First-principles data

B3PW91 gives tetragonal Al4P2BiAs (I-4) an energy of mixing from Al2PBi and Al2PAs in the I-42d structure of 24.18 meV/atom.